Computed values

PBEsol on HSE06 geometries run on wurtzite GaN in P6_3mc, #186, phosphorus replacing nitrogen neighboring cadmium replacing gallium, charge 0, spin 1/2, about Cs symmetry, nucleus: Ga with 4 N at 1.93 to 1.95 Å, 4.91 Å from the atom with the most spin, mean of 2 alike (remark: the isotropic part lacks core polarization) finished: ⁶⁹Ga isotropic hyperfine coupling = 11.8 MHz, dipolar hyperfine coupling T(⁶⁹Ga) (A∥ = A_iso + 2T) = 2.33 MHz
r2SCAN on HSE06 geometries run on 4H-SiC, vanadium replacing silicon neighboring phosphorus replacing carbon, 4H polytype, charge 0, spin 1, on the quasi-cubic site of C and the quasi-cubic site of Si, about C3v symmetry, nucleus: Si with 3 C at 1.86 to 1.88 Å and 1 P at 2.15 Å, 3.72 Å from the atom with the most spin, mean of 3 alike (remark: the isotropic part lacks core polarization) finished: ²⁹Si Fermi contact term = -12.8 MHz, ²⁹Si anisotropic HFCC A_aniso (A∥ = A_iso + 2A_aniso) = -1.09 MHz
a collision-limit estimate on ωB97M(2)//PBE0-D3(BJ) run on gas-phase reaction Cu(nacnac)(PH3) → Cu(nacnac) + PH3, nacnac: N,N'-dimethyl-2,4-pentanediiminato (remark: not checked against measurements) finished: log10 of the upper limit to the high-pressure-limit rate constant (s⁻¹) at 200 °C = 4.2, log10 of the upper limit to the high-pressure-limit rate constant (s⁻¹) at 300 °C = 6.5, log10 of the upper limit to the high-pressure-limit rate constant (s⁻¹) at 400 °C = 8.1
HSE06 run on rocksalt MgO, titanium replacing magnesium neighboring sodium replacing magnesium, lowest-energy structure taken separately for each charge (remark: the supercell may bias an open shell's anisotropy; not checked against measurements) finished: lowest principal elastic dipole moment at charge -1 and E_F = E_v (positive sign: defect expands the lattice) = 8.5 eV, intermediate principal value of the elastic dipole tensor (positive = expansive) for charge state -1, Fermi level at the VBM = 8.9 eV, highest elastic dipole principal value for the defect with charge -1, Fermi level at the top of the valence band (expansion positive) = 11.0 eV
r2SCAN with semicore states run on amorphous In-Ga-O with In:Ga = 1:5, Ga atom (bonded to 6 O at 1.94 to 2.15 Å), melt-quench model no. 7, without defects (remark: such values missed their lab check; a learned potential made the glass) finished: ⁷¹Ga quadrupole coupling constant (C_Q) = 11.3 MHz
r2SCAN molecular dynamics run on uncovered Cu(111) substrate, one impact of a neutral 25 eV Xe atom, normal incidence, impact parameters 0.71 and 1.90 Å to two top-layer Cu atoms, slab at 0 K, depth measured from the topmost host atom, positive inward (remark: one trajectory, not a mean) finished: shortest projectile–atom distance in the 1.3 fs snapshot = 4.38 Å, shortest projectile–atom distance in the 11.6 fs snapshot = 3.77 Å, shortest projectile–atom distance in the 22.3 fs snapshot = 3.13 Å, shortest projectile–atom distance in the 33 fs snapshot = 2.51 Å, shortest projectile–atom distance in the 44.2 fs snapshot = 1.93 Å, shortest projectile–atom distance in the 51.9 fs snapshot = 1.76 Å
PBEsol on rescaled r2SCAN geometries run on an extra O atom in amorphous W2C, mean over cells, without zero-point energy (remark: not checked against measurements; a most stable site has a host atom moved to another place, and a lower one may have been missed; a learned potential made the glass) finished: absorption energy per atom at the most stable site relative to triplet-state O2 gas = -2.48 eV
rev-vdW-DF2 run on the reaction MoCl4* → MoCl3* + Cl* on Mo(321) precovered with 12.6 NH per nm², 1.11 nm² cell (remark: this method missed its lab check on clean surfaces' barriers) finished: transition-state destabilization relative to the clean surface, both energies referenced to the gas (positive = less stable) = 2.14 eV
r2SCAN run on am-Ga2O3, O atom (bonded to 3 Ga; 3.58 Å from the defect) at an O vacancy (charge +2; the missing O was bonded to 3 Ga; nearest metals Ga at 2.4 Å, Ga at 2.7 Å, Ga at 2.8 Å, Ga at 3.0 Å and Ga at 3.0 Å) (remark: not checked against measurements; a learned potential made the glass; without the cell's charged background, about 0.2 eV higher per unit of positive charge; with the core hole its sign may differ) finished: O 1s binding energy shift in the initial-state approximation, relative to the O mean in the pristine film = 0.56 eV, O 1s binding energy shift in the initial-state approximation, relative to the same atom without the defect = -0.13 eV
HSE06+D3(BJ)//r2SCAN+rVV10 run on Mo_4/α-MoO3(010) (clean surface), best structure from the search, no reaction with the substrate (remark: the same calculation in r2SCAN+rVV10 missed its lab check; an atom lies within the surface; includes a change of depth between the clusters; a larger cell may hold a lower, longer shape; the program warned about an electronic state) finished: splitting energy into 2-atom + 2-atom adsorbed clusters = 0.03 eV
transition-state theory on r2SCAN+rVV10 run on GeSe2 in non-crystalline form, one H2 molecule, at one cell's bottleneck, in a ring of 11 Ge and 11 Se atoms, centred 2.54 Å from the nearest atom of the undisturbed glass, closest contact H to Se 2.60 Å (remark: not checked against measurements; a learned potential made the glass; uncertain by an order of magnitude or more; a real film may be far more permeable) finished: log10 P at 25 °C for that cell (dilute-gas permeability P in mol/(m·s·Pa)) = -17.9, log10 P at 200 °C for that cell (dilute-gas permeability P in mol/(m·s·Pa)) = -16.1, log10 P at 400 °C for that cell (dilute-gas permeability P in mol/(m·s·Pa)) = -15.1
r2SCAN+rVV10 run on H-terminated diamond(111) (one H per surface C atom), band of the torsion of CH3 bonded to N (the higher in wavenumber of 2 such; 3 modes per cell) at the reacting site after the step C-H* + Hf(NMe2)4 → C-Hf(NMe2)3* + HNMe2, 0.9 nm² per periodic cell (remark: the product may have lower forms) finished: lowest harmonic normal-mode frequency within the band = 366 cm-1, ν̃_harm of the band's highest-wavenumber component = 378 cm-1, harmonic IR band position for out-of-plane polarization = 366 cm-1, harmonic wavenumber for an electric field parallel to the surface = 377 cm-1
DD-RSH-CAM run on B-Nb2O5 in C2/c, #15, cadmium replacing niobium (remark: a further charge may be stable) finished: max. stable charge state q = 2 e, lowest stable defect charge state = -3 e
r2SCAN molecular dynamics run on Si(100)-2×1 fully covered by F-Si-Si-F dimers, one impact of a neutral 75 eV Ar atom, normal incidence, impact parameter 1.31 Å to Si (2.5 Å below the top) and 0.63 Å to another Si (3.9 Å below the top), slab at 0 K, depths below the host's highest atom, negative above it (remark: the slab is thin for this impact; one trajectory, not a mean) finished: depth z of the projectile 21.3 fs into the simulation = -0.09 Å, depth z of the projectile 24.8 fs into the simulation = 0.56 Å, depth z of the projectile 39.1 fs into the simulation = 2.82 Å, depth z of the projectile 44.2 fs into the simulation = 3.10 Å, depth z of the projectile 208.9 fs into the simulation = 3.70 Å, depth z of the projectile 349.6 fs into the simulation = 1.92 Å
HSE06 on r2SCAN geometries run on amorphous Ga-Zn-O with Ga:Zn = 1:1, Ga atom (bonded to 4 O; 3.82 Å from the defect) at an O vacancy holding one H (charge +1; as H on metal; the missing O was bonded to 3 Ga; nearest metals Ga at 1.9 Å, Ga at 2.4 Å, Ga at 2.8 Å, Zn at 2.9 Å and Zn at 3.4 Å) (remark: such values missed their lab check; a learned potential made the glass) finished: ⁷¹Ga quadrupole coupling constant (C_Q) = 24.8 MHz
ωB97M-V/SMD//B3LYP-D4 run on aqueous Ge-O scission with HF2⁻ as the etching species (GeH(SiH3)2-OH cluster for SiGe), microsolvated by 3 extra waters, 1 mol/L etchant, associative route (remark: this method missed its lab check) finished: gas-phase electronic energy component of the Gibbs free energy of activation at 25 °C = -17.9 kJ mol⁻¹, solvation contribution to the Gibbs free energy of activation (implicit solvent, 25 °C) = 13.6 kJ mol⁻¹, ZPE part of the Gibbs barrier (25 °C) = -3.0 kJ mol⁻¹, thermal enthalpy term in the activation free energy at 25 °C = 1.1 kJ mol⁻¹, activation entropy term −TΔS‡ at 25 °C = 50.0 kJ mol⁻¹
rev-vdW-DF2 run on AlH2Cl(ads) → AlHCl(ads) + H(ads) on Al/Cu-terminated η2-CuAl(001) in the b < c < a axis setting (remark: this method puts whole depositions too far uphill) finished: reaction energy at infinite separation of the adsorbed species = 0.17 eV
PBE0-D3(BJ)/SMD//B3LYP-D4 run on reaction of aqueous HF2⁻ with SiH2(NH2)-H (H-rich nitride or polysilazane cluster) that breaks the Si-H bond, microsolvated by 3 extra waters, 1 mol/L etchant, associative route (remark: this method missed its lab check; probably overstates the barrier, as another protonated group would leave first) finished: free energy of activation ΔG_act (25 °C, max. rise from reactants or any prior minimum) = 63.9 kJ mol⁻¹, log₁₀(k_TST/s⁻¹) per bond (25 °C, [etchant] = 1 M) = 1.6
r2SCAN run on amorphous Ga-Zn oxide (Ga:Zn = 2:1), O atom (bonded to 2 Ga and 1 Zn; 2.87 Å from the defect) at an O vacancy with one H 2.8 Å away (charge -1; as H on metal; the missing O was bonded to 2 Ga and 1 Zn; the metals nearest to the vacant site are Ga at 1.5 Å, Ga at 1.5 Å, Zn at 2.6 Å, Ga at 3.5 Å and Zn at 3.5 Å) (remark: such values missed their lab check; a learned potential made the glass; metals trap two of the electrons) finished: C_Q(¹⁷O) = 4.96 MHz, asymmetry parameter η of the electric field gradient tensor = 0.30
harmonic transition-state theory on RPBE//rev-vdW-DF2 run on H elimination from adsorbed Si3H8 to adsorbed SiH3SiH2SiH2 on Si-terminated CoSi2(111) carrying 4.0 Cp/nm², slab cell with a surface area of 1.49 nm² (remark: the layer has a lower arrangement that the search missed) finished: log10 of the unblocked reaction probability per gas-surface encounter at 300 °C (no blocking by the layer) = -24.5
PBEsol on r2SCAN geometries run on TaB2 in P6/mmm, #191, indium replacing boron (remark: not checked against measurements) finished: solution energy of In relative to bulk In and bulk B = 8.12 eV
harmonic transition-state theory on r2SCAN+rVV10//rev-vdW-DF2 run on elementary step Rh(hfac)* → Rh(CF3C(O)CC(CF3)O)* + H* on the Rh(100) surface, hfac: hexafluoroacetylacetonate (remark: the same calculation in rev-vdW-DF2 missed its lab check on barriers; a bond is so stretched that an adsorbate may be little more than its pieces; the barrier may be far too high, as the path may not begin at the reactant's lowest pose) finished: log10 k_fwd (s⁻¹) at 200 °C = 5.4, log10 k_fwd (s⁻¹) at 300 °C = 6.8, log10 k_fwd (s⁻¹) at 400 °C = 7.7
r2SCAN+rVV10 run on one adsorbed O atom on an Ir(100) substrate finished: closest Ir separation at the diffusion saddle point (lowest-barrier hop) = 1.98 Å, z_TS − z_top(clean) for the lowest-barrier hop = 1.17 Å, Bader charge at the transition state for the most favourable hop = -0.83 e, magnitude of the adatom's Hirshfeld magnetic moment (spin only) at the easiest hop's transition state = 0.00 μB
r2SCAN run on a-InGaZnO (In:Ga:Zn = 4:1:1), Zn atom (bonded to 5 O; 2.55 Å from the defect) at interstitial H (charge +1; as a hydroxyl; nearest metals In at 2.5 Å, Zn at 2.5 Å, In at 2.6 Å, In at 2.8 Å and In at 3.0 Å) (remark: such values missed their lab check; a learned potential made the glass; the sign means little, as η is near 1) finished: ⁶⁷Zn NMR quadrupolar coupling parameter C_Q = 16.7 MHz, asymmetry parameter η of the electric field gradient tensor = 0.95
HSE06 on r2SCAN geometries run on a-InGaZnO (In:Ga:Zn = 2:3:1), O atom (neighbours Ga at 1.83 Å (which has 4 O), Ga at 1.85 Å (4 O), In at 2.27 Å (6 O); H at 2.21 Å; 2.22 Å from the defect) at interstitial H (charge -1; as H on metal; nearest metals Ga at 1.5 Å, Ga at 2.5 Å, Ga at 2.7 Å, In at 2.9 Å and In at 3.2 Å) (remark: such values missed their lab check; a learned potential made the glass; usually not the lowest form at this charge) finished: C_Q(¹⁷O) = 7.47 MHz, asymmetry parameter η of the electric field gradient tensor = 0.50
r2SCAN run on amorphous In-Zn oxide (In:Zn = 5:1), 11 O atoms (those within 4 Å of the defect) at interstitial H (charge -1; as H on metal; nearest metals In at 1.9 Å, In at 2.0 Å, Zn at 2.7 Å, In at 2.9 Å and In at 3.5 Å) (remark: not checked against measurements; a learned potential made the glass; usually not the lowest form at this charge; includes a lasting rearrangement of the glass; without the cell's charged background, about 0.2 eV higher per unit of positive charge) finished: average initial-state O 1s core-level binding energy shift relative to the same atoms in the defect-free structure = -0.03 eV
DD-PBE0 on HSE06 geometries run on HfZrO4 in Pc, N on O's site next to Si on Hf's site, polar orthorhombic phase, Hf and Zr in alternate (001) planes, charge 0, spin 1/2, on the O site with 2 Hf and 1 Zr at a mean 2.11 Å, about C1 symmetry, nucleus: Zr with 6 O at 2.11 to 2.31 Å and 1 N at 2.32 Å, 2.32 Å from the atom with the most spin (remark: this charge is never the stable one; the isotropic part is numerically unsure by about 3 MHz; the isotropic part lacks core polarization) finished: a_iso(⁹¹Zr) = 13.2 MHz
PBEsol run on Cu_6/m-WO3(001) (clean surface), no chemical reaction with the support (remark: the same calculation in r2SCAN+rVV10 missed its lab check; the flat form isn't level) finished: ΔE(upright or heaped − flat-lying) = -0.87 eV
r2SCAN run on zincblende ZnS, vacancy on the sulfur sublattice neighboring silver replacing zinc, charge -1, atom: Ag with 3 Zn at 2.66 Å and 3 S at 2.75 Å, part of the defect finished: QTAIM atomic charge of Ag in the ground state = 0.04 e
harmonic transition-state theory on optB88-vdW//rev-vdW-DF2 run on cyclo[C(CH3)(SiH3)CHCHCHCH](ads) → MeCp(ads) + SiH3(ads) on HfSi(210) with Si termination (b < c < a setting) (remark: the same calculation in rev-vdW-DF2 missed its lab check on barriers) finished: log10 k_fwd (s⁻¹) at 200 °C = 9.5, log10 k_fwd (s⁻¹) at 300 °C = 10.2, log10 k_fwd (s⁻¹) at 400 °C = 10.7, log10 of the reverse rate constant in s⁻¹ at 300 °C, per site at unit coverages = 3.2, log10 γ at 300 °C, γ = reaction probability per gas-surface collision = 0.0
transition-state theory on RPBE run on single Ta adatom on 3% biaxially tensile-strained Al(111) (remark: not checked against measurements; the prefactor is assumed, and may be tenfold off) finished: hopping rate per path in the easiest direction at 25 °C = 140000 s⁻¹, hopping rate per path in the easiest direction at 100 °C = 5.9e+06 s⁻¹, hopping rate per path in the easiest direction at 250 °C = 4.7e+08 s⁻¹, hopping rate per path in the easiest direction at 400 °C = 5.7e+09 s⁻¹
RPBE//rev-vdW-DF2 run on reaction Ti(N(CH3)2)Cl* → Ti(N(CH3)2)* + Cl* on Si/Ti-terminated C54-TiSi2(131) (axes a < b < c) (remark: this method puts whole depositions too far uphill) finished: reaction energy at infinite separation of the adsorbed species = 1.04 eV